Calculated properties

TASK gives a neutral selenium-on-mercury antisite (next to 4 Te) in Hg₂ZnSeTe₂ (space group P3m1, No. 156) (24-atom cell) a net spin magnetic moment per cell of 2 μB and a max. atomic spin moment ms of 0.580 μB.